Simulation summary

Si$_{3}$N$_{4}$(0001) (β phase, NH$_{2}$: 6.0 nm⁻², NH: 6.0 nm⁻²), Cl atom (bonded to Ta) of intact adsorbed TaCl5, coverage = 0.67/nm2
functional: PBEsol ΔSCF on r2SCAN+rVV10 geometries
remark: not checked against measurements; a bond of the surface opens
Cl 2p3/2 BE relative to that of Cl bound to Ta in TaCl$_{5}$ vapor (2.27 Å from the adjacent heavy atom): -4.73 eV

wurtzite aluminium nitride, substitutional lithium on the aluminum site (Li$_{Al}$), dopant-favourable growth limit, (Δμ_Li, Δμ_Al) = (-0.56, -2.23) eV with respect to the elements
functional: r2SCAN with HSE06 band edges + a polaron self-interaction correction
remark: not checked against measurements
defect formation energy ΔH$_{D}$,q (q = -1, E$_{F}$ = E$_{V}$): 5.70 eV

amorphous In-Ga-Zn-O (In:Ga:Zn = 2:1:1), O atom (bonded to 3 In; 1.88 Å from the defect) at interstitial H (charge -1; as a hydroxyl; nearest metals In at 2.5 Å, Zn at 2.6 Å, Ga at 2.6 Å, In at 2.6 Å and In at 3.0 Å)
functional: HSE06 on r2SCAN geometries
remark: such values missed their lab check; a learned potential made the glass; it may ionize in a larger cell; metals trap two of the electrons, and in HSE06 such forms are almost never as stable as charge +1; includes a lasting rearrangement of the glass
¹⁷O quadrupole coupling C_Q (eQV_zz/h): 5.04 MHz

GaN, layered hexagonal, buckling suppressed by constraint, cation-site dopants Zn (4.17%) and Hf (4.17%), relaxed lattice parameters and positions (zero stress), one Ga$_{44}$Zn$_{2}$Hf$_{2}$N$_{48}$ SQS, no configurational averaging
functional: DFT (LDA)
remark: not checked against measurements
a-axis lattice parameter: 3.298 angstrom
c: 4.672 angstrom

amorphous SiO$_{2}$ with 4.1 OH/nm², reaction [CHO2]* + HfCp(NMe2)3 → NMe2* + [CHO2]Hf(C5H5)(NMe2)2 (HfCp(NMe2)3 = (cyclopentadienyl)tris(dimethylamido)hafnium) at a full inhibitor layer of HCOOH (bound by HCOOH + OH* → CHO2* + H2O; 4.1 per nm²), lateral cell area 1.45 nm², under 10 Pa of gas
functional: transition-state theory on HSE06-D3(BJ)//r2SCAN+rVV10
remark: not checked against measurements; one patch of a glass that a learned potential made; the slab has a lower form; with estimated vibrations
Arrhenius activation energy of the reaction from the adsorbed state at 250 °C: 1.71 eV
decadic logarithm of the rate coefficient in s⁻¹ for reaction out of the adsorbed state at 250 °C: -7.1
log10 of the back-reaction rate constant in s⁻¹ at 250 °C: 2.1
log10 of the probability of reaction per gas-surface collision at 250 °C: -20.7

the reaction Al(C2H5)Cl2* → Al(C2H5)Cl* + Cl* on Al/Ir-terminated IrAl(110)
functional: harmonic transition-state theory on optB88-vdW//rev-vdW-DF2
remark: the same calculation in rev-vdW-DF2 missed its lab check on barriers
decadic logarithm of the forward rate coefficient in s⁻¹ at 200 °C: 9.2
decadic logarithm of the forward rate coefficient in s⁻¹ at 300 °C: 9.9
decadic logarithm of the forward rate coefficient in s⁻¹ at 400 °C: 10.3
log10 of the reverse rate constant in s⁻¹ at 300 °C, per site at unit coverages: 10.3
log10 of the reactive sticking coefficient at 300 °C: 0.0

a 2-atom Ir cluster on bare Si(100), with buckled dimers (p(2×2)), lowest form found, including any reaction with the surface
functional: HSE06+D3(BJ)//r2SCAN+rVV10
remark: the same calculation in r2SCAN+rVV10 missed its lab check; an atom lies within the surface; may include a change of the surface itself; it reacts with the surface, and a lower structure may well be missing; the program warned about an electronic state
energy released per atom when isolated adatoms aggregate into the cluster (positive if exothermic): 0.47 eV

bare C54-phase TiSi$_{2}$(001), reaction SiMe2(NMe2)2 → C6H17N2Si* + H* (by C-H scission; SiMe2(NMe2)2 = bis(dimethylamino)dimethylsilane), lateral cell area 1.57 nm², under 10 Pa of gas
functional: transition-state theory on r2SCAN+rVV10
remark: this method missed its lab check on sticking probabilities; the slab has a lower form
Arrhenius activation energy of the reaction from the adsorbed state at 250 °C: 0.78 eV
log10 of the forward prefactor in s⁻¹ at 250 °C, with the adsorbed state as the initial state: 12.0
decadic logarithm of the rate coefficient in s⁻¹ for reaction out of the adsorbed state at 250 °C: 4.5
log10 of the probability of reaction per gas-surface collision at 250 °C: -3.7

4H-carborundum, substitutional magnesium on the silicon site (Mg$_{Si}$), at a cubic (k) Si lattice site, total spin moment 2 μB in the 0 charge state and 1 μB in the -1 charge state
functional: DFT-HSE06
remark: such energies were too low in their lab check
vertical transition energy for radiative electron capture, initial charge state 0: 2.15 eV
Franck-Condon photoionization energy for electron release from charge -1: 2.75 eV
vertical PL energy, valence band hole captured by the defect at q = -1: 0.39 eV
vertical absorption energy for exciting a valence band electron to the defect at charge 0: 0.99 eV

SiO2 on Si0.75Ge0.25(001) strained to Si, Si atom (bonded to 2 O at 1.64 to 1.65 Å and 2 Si at 2.36 Å; 5.6 Å from the defect's centre; 0.7 Å into the Si0.75Ge0.25 from the interface) at interstitial H (charge -1; 0.2 Å into the amorphous SiO2 from the interface) in a stack
functional: r2SCAN ΔSCF on HSE06 geometries
remark: atoms' shifts narrowly missed their lab check; one small model of the interface; the alloy is an ordered stand-in; the frozen core made Si's shifts 12% too large in test molecules
Si 2p chemical shift relative to the same atom in the absence of the defect: -0.31 eV

hydroxylated MgO(111), with 13.1 bridging OH per nm², band of the bend of OH bonded to Hf and three Mg (the lower in wavenumber of 2 such; one mode per cell) at the reacting site after the step O-H* + HfCl4 → O-HfCl3* + HCl, 0.9 nm² per periodic cell
functional: DFT-PBEsol
remark: not checked against measurements; the product may have lower forms
integrated IR absorption intensity per cell, polarised along the surface normal: 0.0 km/mol

SrAu$_{5}$ (P6/mmm), monocrystalline, zero surface specularity, mean over crystallographic orientations
functional: r2SCAN + a Boltzmann size-effect model
remark: not checked against measurements; its bulk resistivity comes from a calculation that missed its lab check
295 K resistivity of a square nanowire, 5 nm × 5 nm cross-section: 47.8 μΩ cm
295 K resistivity of a square nanowire, 10 nm × 10 nm cross-section: 32.7 μΩ cm
295 K resistivity of a square nanowire, 20 nm × 20 nm cross-section: 25.0 μΩ cm
295 K resistivity of a square nanowire, 50 nm × 50 nm cross-section: 20.6 μΩ cm

dissociation of FeF(CO)$_{4}$ into Fe(CO)$_{4}$ and F in the gas phase
functional: r2SCAN-D4//ωB97X-D3(BJ)
remark: not checked against measurements; a ground state's spin is unsure
0 K bond dissociation energy: 3.76 eV

isolated V⁰–Te⁰ atom pair, head-on approach along the lowest potential curve found, at the stated c.m. energy
functional: scalar-relativistic LDA
remark: not checked against measurements
closest-approach distance at 1000 eV: 0.611 angstrom
closest-approach distance at 3000 eV: 0.4298 angstrom

1L MoSSe (Se-Mo-S, Se side down) on 1L MoSe$_{2}$ in the AbA CbC configuration, atomic planes listed from the bottom, A/B/C for anions, layers strained to share one in-plane unit cell
functional: optB86b-vdW
remark: not checked against measurements
valence band edge E$_{v}$ relative to the vacuum above the top surface: -6.050 eV
vacuum-aligned CBM (top-side vacuum reference): -4.784 eV

Sm-doped, O-deficient tetragonal ZrO$_{2}$ (P42/nmc) with Sm on 18.8% of cation sites and compensating vacancies on 4.69% of O sites, relaxed lattice parameters and positions (zero stress), one Zr$_{26}$Sm$_{6}$O$_{61}$ SQS, no configurational averaging
functional: DFT-HSE06
remark: not checked against measurements; the tetragonal cell is distorted, and is tetragonal only on average; nearer to cubic than to tetragonal
pseudocubic lattice parameter, shortest axis: 5.169 angstrom
pseudocubic lattice parameter b$_{pc}$, with a$_{pc}$ ≤ b$_{pc}$ ≤ c$_{pc}$: 5.176 angstrom
pseudocubic long-axis length: 5.182 angstrom